{"formula": "wurtzite ZnO", "sg": "P63mc", "case": "Cu on Zn's site next to F on O's site, charge +1, spin 1/2, about Cs symmetry, nucleus: O with 1 Cu at 1.87 Å and 3 Zn at 1.97 to 2.01 Å, 1.87 Å from the atom with the most spin, mean of 2 alike", "xc": "r2SCAN on HSE06 geometries", "remark": "in a test radical the isotropic part was over 25% off the all-electron value", "isotropic part of the ¹⁷O hyperfine tensor [MHz]": -18.1, "oxygen-17 anisotropic hyperfine constant b, defined by A∥ = a + 2b [MHz]": -14.8}
{"formula": "non-crystalline HfO2 with 6.7 surface OH groups per square nanometer", "case": "reaction C5HF6O2* + H* → Hhfac at a full inhibitor layer of hexafluoroacetylacetone (enol) (bound by Hhfac + OH* → C5HO2F6* + H2O; 2.5 per nm²), 1.19 nm² cell", "xc": "transition-state theory on HSE06-D3(BJ)//r2SCAN+rVV10", "remark": "r2SCAN+rVV10 missed its lab check on layers' densities and losses; one patch of a glass that a learned potential made", "base-10 logarithm of the per-site net rate in s⁻¹ at 150 °C, assuming no competing reactions": -6.9, "base-10 logarithm of the per-site net rate in s⁻¹ at 250 °C, assuming no competing reactions": -3.0, "base-10 logarithm of the per-site net rate in s⁻¹ at 350 °C, assuming no competing reactions": -0.4, "base-10 logarithm of the per-site net rate in s⁻¹ at 450 °C, assuming no competing reactions": 1.5}
{"formula": "clean (110) surface of tungsten", "case": "O atom (in CO; bonded to C) of reacted CoCp(CO)2 (split into C6H5CoO (on W) and CO (on W)), coverage 0.88 per nm²", "xc": "r2SCAN ΔSCF on r2SCAN+rVV10 geometries", "remark": "not checked against measurements; other products may be lower", "core-level O 1s binding-energy shift (relative to O bonded to C in gaseous CoCp(CO)2, after adding the adsorbate-free surface's work function) [eV]": -3.00, "initial-state part of the O 1s shift (relative to O bonded to C in gaseous CoCp(CO)2, after adding the adsorbate-free surface's work function) [eV]": 0.12, "final-state (screening) part of the O 1s shift (relative to O bonded to C in gaseous CoCp(CO)2, after adding the adsorbate-free surface's work function) [eV]": -3.12}
{"formula": "bare copper(111)", "case": "HfCl4 adsorbed on a full inhibitor layer of trichloro(propyl)silane (bound by Si(nPr)Cl3 → SiC3H7Cl2* + Cl*; 2.0 per nm²), less one molecule per cell,, 1.48 nm² cell", "xc": "optB88-vdW//r2SCAN+rVV10", "remark": "not checked against measurements", "energy of molecular adsorption, with negative values meaning bound [eV]": -1.25}
{"formula": "first transition state in the aqueous cleavage of the Si-C bond of Si(OH)F2-CH3 (a cluster model of a low-k organosilicate) by water", "case": "3 further explicit waters, in pure water, associative path; at this point: Si-O forms", "xc": "ωB97M-V/SMD//B3LYP-D4", "Si-C WBO (bond to leaving group)": 0.84, "partial charge on the central Si from IAO population analysis [e]": 1.94, "IAO charge on the leaving C [e]": -0.94, "forming-bond Si–O Wiberg index": 0.10}
{"formula": "gaseous Mo(PhEt)(CO)", "case": "name: carbonyl(ethylbenzene)molybdenum", "xc": "PBE0-D3(BJ)//ωB97X-D3(BJ)", "remark": "not checked against measurements", "IE_v [eV]": 6.37, "adiabatic ionization energy [eV]": 6.21, "vertical electron affinity EA_v [eV]": 0.52, "adiabatic EA [eV]": 0.77, "anion vertical detachment energy [eV]": 1.02}
{"formula": "rutile SnO2", "sg": "#136", "case": "C-for-O substitution", "xc": "HSE06", "remark": "this charge state isn't settled", "nearest-neighbour C–O distance, charge state +6 [angstrom]": 1.26, "off-center distance of the C dopant, charge state +6 [angstrom]": 1.95, "nearest-neighbour C–O distance, charge state +4 [angstrom]": 1.28, "off-center distance of the C dopant, charge state +4 [angstrom]": 2.99, "nearest-neighbour C–O distance, charge state +3 [angstrom]": 1.27, "off-center distance of the C dopant, charge state +3 [angstrom]": 3.03}
{"formula": "Cl at an interstitial site in amorphous In-Ga-Zn oxide (In:Ga:Zn = 4:1:1 at. ratio)", "case": "at a site where it rests at charge -1 as a chloride ion, with Cl bonded to Ga at 2.57 Å, Zn at 2.72 Å, Zn at 2.82 Å, In at 2.82 Å, Fermi level at the conduction band minimum, against ½Cl2", "xc": "r2SCAN", "remark": "a learned potential made the glass; not checked against measurements; one site in one model", "E^f (q = -1) [eV]": -0.85}
{"formula": "aqueous cleavage of the Si-Si bond of SiH2(OH)-SiH2CH3 (a cluster model of carbon-doped silicon) by F⁻", "case": "3 further explicit waters, etchant at 1 mol/L, associative path", "xc": "ωB97M-V/SMD//B3LYP-D4", "remark": "this method missed its lab check", "ΔG‡ at 25 °C (maximum rise in G from the reactants or any prior minimum) [kJ/mol]": 81.0, "common logarithm of the transition-state theory (TST) rate per bond per second in 1 molar etchant at 25 °C": -1.4, "Eyring log(k2/M⁻¹ s⁻¹) per bond at 25 °C and infinite dilution": -1.4}
{"formula": "hexagonal wurtzite AlN(0001) slab between the Ti-terminated (111) surfaces of two TiN electrodes shorted together", "case": "12 cation planes thick, rock-salt TiN strained to fit the film, abrupt single-domain model", "xc": "PBEsol on r2SCAN+rVV10 geometries", "remark": "the same calculation in r2SCAN+rVV10 missed its lab check; sensitive to spin; includes any change in the interface's bonding", "electron barrier change ΔΦn upon polarization switching (away from the electrode minus toward it) [eV]": -0.27}
{"formula": "(0001) face of bare cobalt", "case": "ordered monolayer of the alcohol C4H10O (R-OH → RO* + ½ H2, R = butyl), 3.81 molecules per nm², 1 per cell", "xc": "rev-vdW-DF2", "total number of gauche linkages in the tails [per cell]": 0, "average number of molecule–surface bonds [per molecule]": 3, "mean O_ads–Co_surf bond length [angstrom]": 1.99}
{"formula": "aqueous oxidation of the Si-Si bond of Si(GeH3)(SiH3)(OH)-SiH3 (a cluster model of SiGe) by peracetic acid", "case": "3 further explicit waters, etchant at 1 mol/L, multistep oxidation", "xc": "LC-ωPBE-D3(BJ)/SMD//B3LYP-D4", "remark": "this method missed its lab check", "relative Gibbs energy of the post-reaction complex (25 °C, separated reactants as zero) [kJ/mol]": -497.0}